DFT-HSE06 predicts that CdHgC$_4$N$_4$S$_4$ in I-4, No. 82 (remark: doubtful: it includes the strain energy of another functional's geometry) has a formation enthalpy of 0.17 eV per atom.
PET-MAD-S 1.6 (machine-learned potential) predicts that TiV$_3$ in P4/nmm, No. 129 has a formation enthalpy of 0.03 eV per atom.
DFT-HSE06 predicts that Ag$_4$Si in Cmmm, No. 65 has a formation enthalpy of 0.17 eV per atom.
PET-OMAD-S (machine-learned potential) gives CdHg$_4$SSe$_4$ in Imm2, No. 44 a formation enthalpy of -0.27 eV per atom.
DFT-HSE06 gives La2YTl3S3TeSe2 in P1 a formation enthalpy of -1.58 eV per atom.
DFT-r2SCAN gives Sr$_2$IrPtIn$_4$ in Amm2, No. 38 a formation enthalpy of -0.67 eV per atom.
r2SCAN+SOC predicts that KNaSn$_2$Bi$_2$ in P4mm, No. 99 has a formation enthalpy of -0.15 eV per atom.
RPA@r2SCAN predicts that Hf$_2$TaNbC$_4$ in I4/mmm, No. 139 has a formation enthalpy of -0.88 eV per atom.